Calculated properties

## Ca2Zn15Al2 (R-3m)
r2SCAN results
wavelength (dip in reflectance): 690 nm
reflectance (dip in reflectance): 66 %

## Al1 Ge1 Hf4 N2 (P$\bar{6}$m2)
r2SCAN results
wavelength (dip in reflectance): 540 nm
reflectance (dip in reflectance): 49 %

## Ag4 Mg1 Sn2 Sr1 (R$\bar{3}$m)
r2SCAN results
wavelength (dip in reflectance): 500 nm
reflectance (dip in reflectance): 54 %

## La1 Sc2 Se4 Y1 (P2/m)
r2SCAN results
wavelength (dip in reflectance): 420 nm
reflectance (dip in reflectance): 7 %

## Ba1 Ga1 Rh1 (P2$_{1}$3)
r2SCAN results
wavelength (dip in reflectance): 400 nm
reflectance (dip in reflectance): 39 %

## Ba2 Ga1 Pd1 (R3m)
r2SCAN+rVV10 results
wavelength (dip in reflectance): 400 nm
reflectance (dip in reflectance): 25 %

## HfZrBiP (P63mc)
r2SCAN results
wavelength (dip in reflectance): 460 nm
reflectance (dip in reflectance): 44 %

## O4 Pa1 Rb2 (I4/mmm)
r2SCAN results
wavelength (dip in reflectance): 470 nm
reflectance (dip in reflectance): 10 %

## Sc3 Zn5 (I4/mmm)
r2SCAN results
wavelength (dip in reflectance): 500 nm
reflectance (dip in reflectance): 47 %

## Ge2 Ir3 La1 (P6/mmm)
r2SCAN results
wavelength (dip in reflectance): 420 nm
reflectance (dip in reflectance): 38 %

## Hf2NbBi (P4/mmm)
r2SCAN results
wavelength (dip in reflectance): 510 nm
reflectance (dip in reflectance): 47 %

## In2 Zr1 (Pnma)
r2SCAN results
wavelength (dip in reflectance): 490 nm
reflectance (dip in reflectance): 49 %

## ordered Hf$_{0.5}$Ti$_{0.5}$As (R3m)
r2SCAN results
wavelength (dip in reflectance): 570 nm
reflectance (dip in reflectance): 44 %

## Au5 Ca3 (P$\bar{6}$2m)
r2SCAN results
wavelength (dip in reflectance): 580 nm
reflectance (dip in reflectance): 54 %

## Mo2S3 (P21/m)
r2SCAN results
wavelength (dip in reflectance): 390 nm
reflectance (dip in reflectance): 38 %

## Ag1 In1 Mg1 Rh1 (F$\bar{4}$3m)
r2SCAN results
wavelength (dip in reflectance): 470 nm
reflectance (dip in reflectance): 31 %

## Au1 Ca1 (Cmcm)
r2SCAN results
wavelength (dip in reflectance): 530 nm
reflectance (dip in reflectance): 37 %

## N6 Pa2 Sr3 Zr1 (C2/m)
r2SCAN results
wavelength (dip in reflectance): 670 nm
reflectance (dip in reflectance): 15 %

## C2 Hf1 Nb1 (P4/mmm)
r2SCAN results
wavelength (dip in reflectance): 630 nm
reflectance (dip in reflectance): 30 %

## Ti6C2ON3 (C2/m)
r2SCAN results
wavelength (dip in reflectance): 460 nm
reflectance (dip in reflectance): 21 %

## In1 Mg1 Pd2 (Cmcm)
r2SCAN results
wavelength (dip in reflectance): 410 nm
reflectance (dip in reflectance): 33 %

## Pt1 Rh2 Ru1 (P4/mmm)
r2SCAN results
wavelength (dip in reflectance): 410 nm
reflectance (dip in reflectance): 74 %

## Nb3Se3S (P63/m)
r2SCAN results
wavelength (dip in reflectance): 700 nm
reflectance (dip in reflectance): 40 %

## Hf4IrAg (P4/mmm)
r2SCAN results
wavelength (dip in reflectance): 430 nm
reflectance (dip in reflectance): 48 %